First-principles data

According to PBE0-D3(BJ)/SMD//B3LYP-D4 with no outer waters, the aqueous conversion of [FeF2(H2O)4] (octahedral, quintet) to [FeF2(H2O)3] (square pyramidal, quintet) (balanced by liquid water) (remark: not checked against measurements) has a standard Gibbs energy change at 25 °C of -2.4 kJ/mol.
According to ωB97M-V/SMD//B3LYP-D4 with no outer waters, the aqueous conversion of [La(HO2)(OH)(H2O)6]⁺ (distorted capped square antiprismatic, singlet, ligand bound by 1 O and 1 OH, protonated at coordinated O) to [La(HO2)(OH)(H2O)3]⁺ (trigonal prismatic, singlet, ligand bound by 1 O and 1 OH, protonated at coordinated O) (balanced by liquid water; ligand, in any protonation state: peroxide) (remark: not checked against measurements) has a standard Gibbs energy change at 25 °C of -6.0 kJ/mol.
At the r²SCAN-D4/SMD//B3LYP-D4 with no outer waters level, the aqueous conversion of [VO2(C2O4)(H2O)]⁻ (distorted trigonal bipyramidal, singlet, ligand bound by 2 carboxyl O) to [VO(C2O4)(OH)2(H2O)]⁻ (octahedral, singlet, ligand bound by 2 carboxyl O) (balanced by liquid water; ligand, in any protonation state: oxalate) (remark: not checked against measurements) shows a standard Gibbs energy change at 25 °C of -0.7 kJ/mol.
According to LC-ωPBE-D3(BJ)/SMD//B3LYP-D4 with no outer waters, the aqueous conversion of [VO(C3H2O4)(OH)(H2O)2] (distorted octahedral, singlet, ligand bound by 2 carboxyl O) to [VO2(C3H3O4)(H2O)] (trigonal bipyramidal, singlet, ligand bound by 2 carboxyl O, protonated at carboxyl O) (balanced by liquid water; ligand, in any protonation state: malonate) (remark: not checked against measurements) has a standard Gibbs energy change at 25 °C of -6.8 kJ/mol.
At the ωB97M-V/SMD//B3LYP-D4 with no outer waters level, the aqueous conversion of [Fe(CH5N)(H2O)5]³⁺ (octahedral, sextet, ligand bound by 1 amine N) to [Fe(CH5N)(H2O)6]³⁺ (pentagonal bipyramidal, sextet, ligand bound by 1 amine N) (balanced by liquid water; ligand, in any protonation state: methylamine) (remark: not checked against measurements) shows a standard Gibbs energy change at 25 °C of 39.1 kJ/mol.
At the ωB97M-V/SMD//B3LYP-D4 with no outer waters level, the aqueous conversion of [Ce(C2H4NO2)(H2O)7]²⁺ (tricapped trigonal prismatic, doublet, ligand bound by 2 carboxyl O) to [Ce(C2H4NO2)(H2O)7]²⁺ (square antiprismatic, doublet, ligand bound by 1 carboxyl O) (ligand, in any protonation state: glycinate) (remark: not checked against measurements) shows a standard Gibbs energy change at 25 °C of 1.3 kJ/mol.
According to r²SCAN-D4/SMD//B3LYP-D4 with no outer waters, the aqueous conversion of [In(C4H4O6)(H2O)4]⁺ (octahedral, singlet, ligand bound by 1 alcohol O and 1 carboxyl O, protonated at alcohol O and carboxyl O) to [In(C4H5O6)(OH)(H2O)4]⁺ (octahedral, singlet, ligand bound by 1 carboxyl O, protonated at alcohol O ×2 and carboxyl O) (balanced by liquid water; ligand, in any protonation state: L-tartrate) (remark: not checked against measurements) has a standard Gibbs energy change at 25 °C of 11.3 kJ/mol.
At the ωB97M-V/SMD//B3LYP-D4 with 12 explicit outer waters and a learned potential's vibrations level, the aqueous conversion of [Cu(C3H10N2)(H2O)]⁺ (trigonal planar, singlet, ligand bound by 2 amine N) to [Cu(C3H10N2)(H2O)2]⁺ (tetrahedral, singlet, ligand bound by 2 amine N) (balanced by liquid water; ligand, in any protonation state: 1,3-diaminopropane) (remark: not checked against measurements; unsure by about 10 kJ/mol) shows a standard Gibbs energy change at 25 °C of 9.0 kJ/mol.